Crystal; Symmetry; System; Method; Remark; Result
NiCoPt₂; Cmmm; under biaxial strain of -1% in the (010) plane; EAM (force field); -; V/N 12.7 Å^3/atom
ordered Cs₀.₅Rb₀.₅GeBr₃; P4/mmm; fixed CsRbSn₂Br₆ cell; PBE; -; electron band mass 0.22 m_0
ordered Mg₀.₂₅Cd₀.₅Hg₀.₂₅Se; Pmm2; +3% [010] uniaxial strain, lateral dimensions fixed; GLLB-SC; -; electron band mass 0.11 m_0
VPtTe₄; P2/m; +1.5% [001] uniaxial strain, lateral dimensions fixed; PBE+D3(BJ); -; "density of electronic states g(E) within roughly 0.2 eV on either side of the Fermi level 0.577 states/eV per atom; spin polarization P close to the Fermi level 45.05 %; largest local spin magnetic moment μ_spin 1.623 Bohr magnetons; strain energy 1.582 meV/atom; stress along the uniaxial loading direction (positive for tension) 1.384 GPa"
Ni6Si2Ge; P-6; at 5 GPa; SevenNet-l3i5 (machine-learned potential); doubtful: it relaxed to a cell whose proportions differ from the given one's by over 8%; V/N 11.2 Å^3/atom
Hf₂Ti₂C₃N; R3̄m; under biaxial strain of +1% in the (0001) plane; PBEsol; -; V/N 11.1 Å^3/atom
ordered Ta₀.₅Nb₀.₅Co₂; R3̄m; -; r2SCAN; -; "density of electronic states g(E) within roughly 0.4 eV on either side of the Fermi level 0.991 states/eV per atom; spin polarization P close to the Fermi level 0.79 %; largest local spin magnetic moment μ_spin 1.419 Bohr magnetons"
CrPCl; P6̄m2; under an applied pressure of 6 GPa; rev-vdW-DF2; -; "a 3.358 Å; c-axis length 10.77 Å; calculated density 3.739 g cm⁻³; nearest-neighbor distance averaged over all atoms 2.370 Å; shortest center-to-vertex distance in the P coordination polyhedron 2.256 Å; maximum distance from P to its first-shell neighbors 2.308 Å"
La4PdNiO8; C2/m; at 4.5 GPa; PBE; not the ground state; "density of electronic states g(E) within roughly 0.4 eV on either side of the Fermi level 0.138 states/eV per atom; spin polarization P close to the Fermi level -16.19 %; largest local spin magnetic moment μ_spin 0.967 Bohr magnetons"
ordered CuTa₀.₅Nb₀.₅O₃; R3; -; MACE-MPA-0 (machine-learned potential); -; frequency of the lowest Γ-point optical mode (negative values denote imaginary frequencies) -38.06 cm^-1
LuYOsZn; F-43m; -; PBEsol+SOC; -; "density of electronic states g(E) within roughly 0.2 eV on either side of the Fermi level 0.531 states/eV per atom; mean carrier speed at the Fermi energy 5.033 10⁵ m/s"
PtPdSi₂; Pmc2₁; under biaxial strain of +1.2% in the (010) plane; SevenNet-0 (machine-learned potential); -; V/N 15.4 Å^3/atom